Li-Cd-Sn compound Li4Cd2Sn in R-3m, #166 | r2SCAN meta-GGA | formation energy from the elements: -0.35 eV per atom
bismuth niobium oxide (BiNb2O6) in C2/m, #12 | r2SCAN meta-GGA | formation energy from the elements: -2.41 eV per atom
C7H12Cl2O in P-1 | r2SCAN+rVV10 | formation energy from the elements: -0.27 eV per atom
manganese nickel indium nitride (MnNi2InN) in P4/mmm, #123 | r2SCAN meta-GGA | formation energy from the elements: -0.21 eV per atom
Y-Co-In compound Y3Co2In3 in C2/m, #12 | r2SCAN meta-GGA | formation energy from the elements: -0.38 eV per atom
Ba2Sr2Pd3 in C2/m | r2SCAN meta-GGA | formation energy from the elements: -0.47 eV per atom
Na3NdTb2S6 in C2/m | r2SCAN meta-GGA | formation energy from the elements: -2.12 eV per atom
Sr-Mg-Zn-Ga compound Sr2Mg4Zn3Ga in P-4m2, #115 | r2SCAN meta-GGA | formation energy from the elements: -0.15 eV per atom
cerium gadolinium oxide (Ce8Gd2O19) in P-4m2, #115 | r2SCAN meta-GGA | formation energy from the elements: -3.69 eV per atom
niobium rhodium arsenide (NbRhAs2) in Pnma, #62 | r2SCAN meta-GGA | formation energy from the elements: -0.65 eV per atom
C20H32CoN6O12 in P-1, #2 | r2SCAN+rVV10 | formation energy from the elements: -0.34 eV per atom
FeAuBr5 in C2/c | r2SCAN+U+rVV10 | formation energy from the elements: -0.35 eV per atom
copper iron oxide (Cu5FeO8) in F-43m, #216 | r2SCAN+U | formation energy from the elements: -0.80 eV per atom
Mg-Cu-Ag-Zn compound Mg2Cu2AgZn5 in P4/mbm, #127 | r2SCAN meta-GGA | formation energy from the elements: -0.08 eV per atom
strontium manganese fluoride (SrMnF6) in R-3m, #166 | r2SCAN+U | formation energy from the elements: -3.26 eV per atom
Ca5Pt2In in I4/mcm | r2SCAN meta-GGA | formation energy from the elements: -0.79 eV per atom
MoO2Te in P-1, #2 | r2SCAN+U | formation energy from the elements: -1.21 eV per atom
AgCuF3 in C2/c | r2SCAN meta-GGA | formation energy from the elements: -1.58 eV per atom
rubidium thallium sulfide (Rb2Tl2S3) in C2/m, #12 | r2SCAN+rVV10 | formation energy from the elements: -0.76 eV per atom
Mg7Pd in R-3m | r2SCAN meta-GGA | formation energy from the elements: -0.16 eV per atom
cesium rhodium vanadium sulfide (Cs2RhVS4) in Fddd, #70 | r2SCAN+rVV10 | formation energy from the elements: -1.16 eV per atom
Cu-Zn-Al compound CuZn4Al in Fmmm, #69 | r2SCAN meta-GGA | formation energy from the elements: -0.01 eV per atom
Mg-W-Fe compound MgWFe4 in F-43m, #216 | r2SCAN meta-GGA | formation energy from the elements: 0.20 eV per atom
AgP2S6Sb in P-1, #2 | r2SCAN+rVV10 | formation energy from the elements: -0.29 eV per atom
sodium indium chromium bromide (Na3In3CrBr8) in C2/m, #12 | r2SCAN+U+rVV10 | formation energy from the elements: -1.15 eV per atom
La-Pt-Ga-Bi compound La2Pt4Ga3Bi in P-4m2, #115 | r2SCAN meta-GGA | formation energy from the elements: -0.96 eV per atom
strontium bismuth iron oxide (Sr2BiFeO5) in Cmc2_1, #36 | r2SCAN+U | formation energy from the elements: -2.24 eV per atom
K3O8RbSe2 in P-3m1, #164 | r2SCAN meta-GGA | formation energy from the elements: -1.51 eV per atom
(NH4)2C8O4F4 in C2/m, #12 | r2SCAN+rVV10 | formation energy from the elements: -0.78 eV per atom
La-Pt-In-Ga compound LaPtInGa2 in P4/nmm, #129 | r2SCAN meta-GGA | formation energy from the elements: -0.88 eV per atom
AsCl6CuRb in C2, #5 | r2SCAN+rVV10 | formation energy from the elements: -1.12 eV per atom
Mg-Ag-Zn compound Mg4Ag3Zn in R-3m, #166 | r2SCAN meta-GGA | formation energy from the elements: -0.18 eV per atom